Simulation summary

Q: What does PBE give for a neutral tungsten self-interstitial in WP (P-6m2) (36-atom cell, W-rich) (remark: doubtful: it includes the strain energy of another functional's geometry)?
A: The defect formation energy is 9.68 eV.

Task: estimate the optB88-vdW result for a neutral interstitial lithium atom in ordered Ge₀.₁₂₅Si₀.₈₇₅ (R3m) (under +1% of biaxial strain in the (0001) plane ({111} on the underlying cubic axes), 32-atom cell, from the pure elements) (remark: doubtful: it includes the strain energy of another functional's geometry).
Answer: defect formation energy 0.61 eV

Q: What does PET-OMat-S (machine-learned potential) give for a neutral Ni-on-Mn antisite in MnFeNi (I4mm) (54-atom cell, from the pure elements)?
A: The defect formation energy is -0.23 eV.

Task: estimate the PBEsol result for a neutral missing hafnium atom in MgHfO₃ (R3c) (40-atom cell, from the pure elements).
Answer: defect formation energy 17.05 eV

Q: What does PET-OMAD-S (machine-learned potential) give for a neutral missing tin atom in GaSnTe₂ (P4/mmm) (32-atom cell, from the pure elements)?
A: The defect formation energy is 0.83 eV.

Q: What does SevenNet-l3i5 (machine-learned potential) give for a neutral missing silver atom in KRbAgAlF₆ (F-43m) (40-atom cell, from the pure elements)?
A: The defect formation energy is 0.27 eV.

Q: What does PET-OMat-S (machine-learned potential) give for a neutral missing zinc atom in ordered Mg₀.₆Zn₀.₄O (R-3m) (40-atom cell, from the pure elements)?
A: The defect formation energy is 4.66 eV.

Task: estimate the LDA result for neutral arsenic on the zinc site in NaZnAs (P4/nmm) (under +2.25% of biaxial strain in the (001) plane, 24-atom cell, from the pure elements) (remark: doubtful: it includes the strain energy of another functional's geometry).
Answer: defect formation energy 1.63 eV